First-principles data

Compound	Symmetry	System	Theory	Remark	Result
tetragonal CoSi2WZr	I-4m2, #119	+1.5% biaxial strain parallel to (001)	PBEsol	-	density of states within about 0.2 eV of the Fermi level 0.937 states/eV per atom; spin polarisation near the Fermi level -32.78 %; largest spin moment on one atom 0.730 μB; energy relative to the unstrained cell 4.756 meV/atom; mean in-plane stress, positive in tension 3.156 GPa
hexagonal tungsten monocarbide	-	-3% strain applied along the [11-20] axis	LDA	-	density of states within about 0.2 eV of the Fermi level 0.116 states/eV per atom
Cr	Im-3m	-	vdW-DF	-	density of states within about 0.2 eV of the Fermi level 0.692 states/eV per atom; mean Fermi velocity 5.426 10⁵ m/s
monoclinic Mo4NbTa2W2	C2/m, #12	-	PBEsol	-	density of states within about 0.2 eV of the Fermi level 0.437 states/eV per atom
orthorhombic Al4Au2PdPtSr2	Amm2, #38	constrained to the Ca2PdPtAu2Al4 lattice	r²SCAN+SOC	-	density of states within about 0.2 eV of the Fermi level 0.459 states/eV per atom
tetragonal CoHfNbSi2	I-4m2, #119	-	PBEsol	-	density of states within about 0.2 eV of the Fermi level 1.074 states/eV per atom
tetragonal GeMn8	I4/mmm, #139	-0.8% biaxial strain parallel to (001)	HSEsol	-	density of states within about 0.2 eV of the Fermi level 0.515 states/eV per atom; energy relative to the unstrained cell 1.618 meV/atom; mean in-plane stress, positive in tension -3.194 GPa
L12 Pd3Ti	-	-2.4% biaxial strain parallel to (111)	PBEsol	doubtful: the average over energy may be far from the value at the Fermi level itself, and can even change the other way	density of states within about 0.2 eV of the Fermi level 0.516 states/eV per atom; mean Fermi velocity 2.225 10⁵ m/s
tetragonal Ba2HfO6Ta	P4/mmm, #123	-1% biaxial strain parallel to (110)	PBEsol	-	density of states within about 0.2 eV of the Fermi level 0.223 states/eV per atom; energy relative to the unstrained cell 3.863 meV/atom; mean in-plane stress, positive in tension -4.252 GPa
OsPt6Ni	P4/mmm	-	HISS	-	density of states within about 0.2 eV of the Fermi level 0.362 states/eV per atom; spin polarisation near the Fermi level -10.21 %; largest spin moment on one atom 2.389 μB
Ta2MoOs	Fm-3m	+1.5% biaxial strain in the (111) plane	AM05	-	density of states within about 0.2 eV of the Fermi level 0.271 states/eV per atom; mean Fermi velocity 4.716 10⁵ m/s
cubic Cu5Ti	F-43m, #216	+1.5% strain applied along the [110] axis	r²SCAN+D3(BJ)	-	density of states within about 0.2 eV of the Fermi level 0.664 states/eV per atom; energy relative to the unstrained cell 1.685 meV/atom; uniaxial stress, positive in tension 2.914 GPa
FeNi5	Cmmm	+4.5% uniaxial strain along [001]	PBEsol	-	density of states within about 0.2 eV of the Fermi level 0.975 states/eV per atom; spin polarisation near the Fermi level -66.19 %; largest spin moment on one atom 2.785 μB; energy relative to the unstrained cell 12.16 meV/atom; uniaxial stress, positive in tension 8.576 GPa
hexagonal TeTi2	P63/mmc, #194	-	r2SCAN	-	density of states within about 0.2 eV of the Fermi level 0.714 states/eV per atom; shear modulus (Hill average) 57.53 GPa; Young's modulus (Hill average) 144.4 GPa; elastic constant C11 143.4 GPa; elastic constant C12 54.57 GPa; elastic constant C13 73.77 GPa
Nb2Mo2CN2	Imm2	-	r²SCAN+rVV10	-	density of states within about 0.2 eV of the Fermi level 0.397 states/eV per atom
cubic AgMgPt4	F-43m, #216	-	LDA (VWN)	doubtful	density of states within about 0.2 eV of the Fermi level 0.482 states/eV per atom